First-principles data

Task: estimate the r2SCAN+rVV10 result for Ag2NaGeF8 in P2/m, #10.
Answer: distance between the nearest germanium and fluorine atoms 1.79 Å, distance between the nearest silver and fluorine atoms 2.16 Å and distance between the nearest sodium and fluorine atoms 2.16 Å

Task: estimate the r2SCAN result for Au7PtPd4 in P-3m1, #164.
Answer: distance between the nearest palladium and gold atoms 2.82 Å and minimum Pt–Pt interatomic distance 2.86 Å

Task: estimate the r2SCAN+rVV10 result for Ag4IBr2Cl in I-42m.
Answer: distance between the nearest silver and chlorine atoms 2.58 Å, distance between the nearest silver and bromine atoms 2.69 Å and distance between the nearest silver and iodine atoms 2.80 Å

Task: estimate the r2SCAN+rVV10 result for AgSrCl4 in Pmmn, #59.
Answer: distance between the nearest silver and chlorine atoms 2.39 Å and distance between the nearest strontium and chlorine atoms 2.97 Å

Q: What does r2SCAN+U give for CuAg7F12 in P-1, #2?
A: The distance between the nearest copper and fluorine atoms is 1.88 Å and the distance between the nearest silver and fluorine atoms is 2.08 Å.

Task: estimate the r2SCAN result for GaNiLaCa in Amm2, #38.
Answer: distance between the nearest nickel and gallium atoms 2.52 Å, distance between the nearest lanthanum and nickel atoms 2.98 Å and distance between the nearest calcium and gallium atoms 3.04 Å

Task: estimate the r2SCAN result for Fe2Zr3Ge4 in C2/m, #12.
Answer: distance between the nearest iron and germanium atoms 2.33 Å, distance between the nearest zirconium and iron atoms 2.80 Å and distance between the nearest zirconium and germanium atoms 2.81 Å

Task: estimate the r2SCAN result for Ni13Yb3B2 in P6/mmm, #191.
Answer: distance between the nearest nickel and boron atoms 2.01 Å, minimum Ni–Ni interatomic distance 2.40 Å, distance between the nearest ytterbium and boron atoms 2.83 Å and distance between the nearest ytterbium and nickel atoms 2.83 Å